Calculated properties

formula, system, method, remark, result
amorphous InGaZnO4 generated with a cooling rate of 270 K/ps, "Zn atom (neighbours O at 1.86, 1.94, 2.08 and 2.11 Å; nearest metal In at 3.02 Å; 2.69 Å from the defect) at an O vacancy (charge +2; the missing O was bonded to 1 In, 1 Ga and 1 Zn; nearest metals In at 2.6 Å, Zn at 2.7 Å, Zn at 2.8 Å, Ga at 2.9 Å and In at 3.1 Å)", r²SCAN ΔSCF, "not checked against measurements; a learned potential made the glass; includes a lasting rearrangement of the glass; without the cell's charged background, about 0.2 eV higher per unit of positive charge", Zn 2p binding energy relative to the average for zinc in the defect-free film 0.67 eV
amorphous In-Ga-Zn oxide (In:Ga:Zn = 3:1:2), "Zn atom (neighbours O at 1.96, 1.97 and 1.99 Å; H at 1.70 Å; nearest metal Ga at 2.98 Å; 1.7 Å from the defect) at an O vacancy holding two H (charge +2; as one H on metal and a hydroxyl; the missing O was bonded to 1 In, 1 Ga and 2 Zn; nearest metals Zn at 1.7 Å, Ga at 2.0 Å, Zn at 2.1 Å, In at 3.0 Å and Ga at 3.4 Å)", LAK ΔSCF on r²SCAN geometries, "not checked against measurements; a learned potential made the glass; includes a lasting rearrangement of the glass; without the cell's charged background, about 0.2 eV higher per unit of positive charge", Zn 2p binding energy relative to the average for zinc in the defect-free film 0.58 eV
amorphous In-Zn-O with In:Zn = 1:5, "Zn atom (with a share of the trapped electrons; neighbours O at 1.89, 1.92 and 2.05 Å; nearest metal Zn at 2.77 Å; 2.34 Å from the defect) at interstitial H (charge -1; as a hydroxyl; nearest metals Zn at 2.3 Å, Zn at 2.3 Å, In at 2.5 Å, Zn at 2.6 Å and Zn at 2.6 Å)", LAK ΔSCF on r²SCAN geometries, "not checked against measurements; a learned potential made the glass; it may ionize in a larger cell; metals trap two of the electrons, and in HSE06 such forms are almost never as stable as charge +1; includes a lasting rearrangement of the glass; without the cell's charged background, about 0.2 eV higher per unit of positive charge", Zn 2p binding energy relative to the average for zinc in the defect-free film -0.59 eV
amorphous In-Zn-O with In:Zn = 5:1, "Zn atom (neighbours O at 1.89, 1.92, 2.00 and 2.01 Å; nearest metal In at 2.93 Å), defect-free, quenched sample 2", LAK ΔSCF on r²SCAN geometries, not checked against measurements; a learned potential made the glass, Zn 2p binding energy relative to the average for zinc in the defect-free film -0.01 eV
amorphous In-Ga-Zn-O (In:Ga:Zn = 1:3:2), "Zn atom (with a share of the trapped electrons; neighbours O at 1.88, 2.01 and 2.14 Å; nearest metal Ga at 2.44 Å; 1.4 Å from the defect) at an O vacancy (charge 0; the missing O was bonded to 1 Ga and 3 Zn; nearest metals Zn at 1.4 Å, Ga at 1.6 Å, Zn at 2.0 Å, Zn at 2.0 Å and Ga at 3.1 Å)", HSE06 ΔSCF on r²SCAN geometries, not checked against measurements; a learned potential made the glass, Zn 2p binding energy relative to the average for zinc in the defect-free film -0.12 eV
amorphous In-Ga-Zn-O (In:Ga:Zn = 3:1:1), "Zn atom (neighbours O at 1.96, 1.99, 2.01 and 2.38 Å; H at 1.66 Å; nearest metal Ga at 2.94 Å; 1.66 Å from the defect) at an O vacancy holding one H (charge -1; as H on metal; the missing O was bonded to 2 In and 2 Zn; nearest metals Zn at 2.0 Å, In at 2.3 Å, In at 2.4 Å, Ga at 2.5 Å and Zn at 2.6 Å)", LAK ΔSCF on r²SCAN geometries, "not checked against measurements; a learned potential made the glass; it may ionize in a larger cell; metals trap two of the electrons, and in HSE06 such forms are almost never as stable as charge +1; without the cell's charged background, about 0.2 eV higher per unit of positive charge", Zn 2p binding energy relative to the average for zinc in the defect-free film -0.06 eV
bilayer of a-Al2O3 on top of a-InGa3Zn2O8, Zn atom (bonded to 4 O at 1.89 to 2.19 Å; 2.9 Å from the defect's centre; 0.4 Å into the amorphous InGa3Zn2O8 from the interface) at an O vacancy with added 2 H (charge +4; 1.1 Å into the amorphous Al2O3 from the interface) in a stack, HSE06 ΔSCF, atoms' shifts narrowly missed their lab check; one small model of the interface; includes a wider rearrangement of the stack; atoms move off their sites; the passivant doesn't stay bonded at the defect, Zn 2p binding energy shift relative to the average inside the defect-free amorphous InGa3Zn2O8 1.97 eV
amorphous Ga-Zn-O with Ga:Zn = 2:1, "Zn atom (neighbours O at 1.91, 1.92, 2.01 and 2.04 Å; nearest metal Zn at 2.73 Å; 3.79 Å from the defect) at interstitial H (charge +1; as a hydroxyl; nearest metals Ga at 2.4 Å, Ga at 2.5 Å, Zn at 2.8 Å, Zn at 2.9 Å and Zn at 3.3 Å)", LAK ΔSCF on r²SCAN geometries, "not checked against measurements; a learned potential made the glass; includes a lasting rearrangement of the glass; without the cell's charged background, about 0.2 eV higher per unit of positive charge", Zn 2p binding energy relative to the average for zinc in the defect-free film -0.11 eV